Simulation summary

* bare Cu(111) slab, Br atom (in BrGa; bonded to Ga) of reacted GaBr3 (split into BrGa (on Cu) and 2 × Br (on Cu)), 1.14 nm⁻² coverage: r²SCAN ΔSCF on r²SCAN+rVV10 geometries (remark: not checked against measurements; other products may be lower) Br 3d5/2 BE shift, initial-state part (adsorbate-free surface WF added, reference: Br bonded to Ga in gas-phase GaBr3) -0.44 eV